Mg₃NiO₄ (space group Pm3̄m), -3% uniaxial strain along [110]; hybrid DFT (HSE06); volumetric mass density: 4.497 g cm⁻³; average distance from each atom to its closest neighbor: 2.069 Å; shortest bond length from Mg to its first coordination sphere: 2.069 Å; first-shell Mg bond distance (max.): 2.111 Å; mean transverse strain ε_trans: 0.629 %
In₆Ir (space group P4/mmm), -2% biaxial strain in the (001) plane; hybrid DFT (HSE06) (remark: doubtful); total energy per atom referenced to zero strain: 5.865 meV per atom
AuIn (space group P6₃/mmc); DFT (LDA); V/N: 21 Å³/atom
In₂MnS₂Se₂ (space group P1), on the lattice of MnGa2S2Se2; hybrid DFT (HSE06) (remark: without LO-TO splitting); maximum zone-center phonon frequency (no LO-TO splitting): 342 cm⁻¹